crystal & symmetry & system & functional & distance of the Ce atom from the lattice site, charge +2 [Å] \\
\hline
α-silicon nitride & P31c, No. 159 & cerium-for-silicon substitution, Wyckoff position 6c, coordinated by 4 N at an average distance of 1.74 Å & DFT-HSE06 & 2.00 \\